Crystal; Space group; Functional; Remark; E_form [eV/atom]
AlCa₄Zn₂; R3̄m; mBEEF; doubtful: it includes the strain energy of another functional's geometry; -0.1